Calculated properties

Calculations on the C_{As}-O_{As} associate in zinc-blende AlAs (space group F-43m) (charge 0, Cs symmetry) with PBEsol at r²SCAN's lattice (remark: further local modes may be missing) yield a bond length C-Al (the shortest at the defect, 64-site cell, one k-point) of 1.960 Å and a mean distance from O to 3 Al neighbours (for the defect's O, 64-site cell, one k-point) of 1.931 Å.